| formula | symmetry | case | functional | remark | result | experimental value |
|---|---|---|---|---|---|---|
| orthorhombic SrCuO2 | - | - | PET-OMAD-S (machine-learned potential) | - | volume 14.0 Å³/atom | - |
| WHfS4 | - | freestanding sheet, with the lattice vectors of WMoS4 | DFT (PBE) | - | density of states within about 0.2 eV of the Fermi level 0.472 states/eV per atom | - |
| rutile FeF2 | P42/mnm | +1% uniaxial strain along [001] | DFT (r2SCAN) | - | net magnetic moment 0.00 μB/atom | FeF2 (amorphous): saturation moment per atom = 1.3 μB (film, approximate; saturated at high field, below 21 K, magnetization) |
| cubic Ba2ZrTiO6 | Fm-3m, cubic | - | MACE-MPA-0 (machine-learned potential) | - | formation energy -3.30 eV/atom | - |
| trigonal LaScO3 | P3m1, trigonal | - | optB86b-vdW | - | hole mass (harmonic mean over directions) 2.002 m_e | - |
| rhombohedral Cs3RbLi2In2I12 | R3m, rhombohedral | - | DFT-LDA | doubtful: it includes the strain energy of another functional's geometry | formation energy -1.37 eV/atom | - |
| anatase-type SnO2 | I41/amd | - | GW (G0W0 from PBE) | - | theoretical band gap 3.45 eV | SnO2 (phase not stated): band gap = 3.6 eV (macroscopic bulk) |
| tetragonal BaCrO2 | P4/mmm, tetragonal | -1% isotropic strain within the (001) plane | DFT (PBE) | - | largest spin moment on one atom 2.771 μB; energy relative to the unstrained cell 2.647 meV/atom; mean in-plane stress, positive in tension -2.559 GPa | - |
| 1T-HfSe2 | P-3m1 | - | rev-vdW-DF2 | - | elastic constant C33 39.18 GPa; elastic constant C44 11.50 GPa | - |
| trigonal InGa3S4 | P3m1, trigonal | - | r2SCAN+rVV10 | - | mean electron effective mass 0.56 m_e | - |
| monoclinic Sn3GeSi2N8 | Pm, monoclinic | - | HSE06@PBE | - | theoretical smallest direct gap 2.468 eV | - |
| orthorhombic YScAl2N4 | Cmmm, orthorhombic | at 4 GPa | DFT (PBE) | - | lattice constant a 6.288 Å; lattice constant b 8.877 Å; lattice constant c 3.141 Å; density 4.619 g/cm³; mean distance to the nearest neighbour 2.195 Å; shortest distance from Al to its first shell of neighbours 2.221 Å | - |
| tetragonal FePtNi6 | P4/mmm, tetragonal | +0.75% uniaxial deformation along [001] | EAM (force field) | - | volume 11.2 Å³/atom | - |
| tetragonal Al2SbAs | P-4m2, tetragonal | - | DFT (PBE) | - | hole mass (harmonic mean over directions) 0.179 m_e; shear modulus (Hill average) 33.55 GPa; Young's modulus (Hill average) 84.16 GPa; elastic constant C11 107.9 GPa; elastic constant C12 21.99 GPa | - |
| monoclinic Ag2H2OTe | Pm, monoclinic | - | DFT (PBE) | doubtful: it includes the strain energy of another functional's geometry | formation energy -0.15 eV/atom | - |
| hexagonal TlGaSSe | P-6m2, hexagonal | +1% uniaxial deformation along [11-20] | DFT (r2SCAN) | - | theoretical smallest direct gap 0.180 eV | - |
| tetragonal GeO2 | - | -1.6% uniaxial deformation along [100] | HSE06@PBE | - | theoretical smallest direct gap 3.014 eV | unstrained GeO2 (rutile, P42/mnm): band gap = 4.68 eV |
| orthorhombic Ca3In2As4 | Pnnm, orthorhombic | - | SevenNet-0 (machine-learned potential) | - | volume 26.4 Å³/atom | - |
| rhombohedral ScY2Al2N5 | R3m, rhombohedral | - | SevenNet-l3i5 (machine-learned potential) | - | lowest optical phonon at the zone centre (negative if imaginary) 40.01 cm⁻¹ | - |
| cubic SrSnO3 | Pm-3m | +1% uniaxial strain along [001] | DFT (PBE) | - | energy relative to the unstrained cell 0.913 meV/atom; uniaxial stress, positive in tension 2.307 GPa | - |
| hexagonal MoTaS4 | P-6m2, hexagonal | - | rev-vdW-DF2 | - | density of states within about 0.2 eV of the Fermi level 0.395 states/eV per atom | - |
| Ba2TiSnO6 | P4/mmm | +4.5% uniaxial strain along [110] | DFT (PBE) | doubtful | mean electron effective mass 0.41 m_e | - |
| tetragonal Sr2AlNbO6 | P4/mmm, tetragonal | -1.6% isotropic strain within the (001) plane | DFT-LDA | - | lattice constant a 3.827 Å; lattice constant c 7.785 Å; density 5.697 g/cm³; mean distance to the nearest neighbour 2.046 Å; strain normal to the (001) plane 1.127 % | - |
| cubic NaCd2 | Fd-3m, cubic | - | DFT (r2SCAN) | - | lowest optical phonon at the zone centre (negative if imaginary) 50.97 cm⁻¹ | - |